compound; space group; method; energy difference ΔE (non-polar reference minus polar structure) [meV per atom]
SrMg2CrN4; Pmn21; DFT (r2SCAN); 257
Y(HCO2)3; R3m; DFT (r2SCAN); 1074
Sr2GaSbTe5; Cmc21; r2SCAN+rVV10; 122
HfNbO4; I41md; DFT (r2SCAN); 175
Cd2TeSe; P3m1; r2SCAN+rVV10; 129
Ag2SnTe2Se; Cmc21; r2SCAN+rVV10; 82.1
CdGaON; Pca21; DFT (r2SCAN); 167
SrNiC2; Amm2; DFT (r2SCAN); 816